Computed values

r²SCAN+rVV10//rev-vdW-DF2 predicts that Ru(cyclo[C(CHCH₃)CHCHCHCHCH]) adsorbed on Ru(101̄1) (remark: the same calculation in rev-vdW-DF2 missed its lab check) has a formation energy referenced to solid Ru and gas-phase CH₄ and H₂ of 6.45 eV.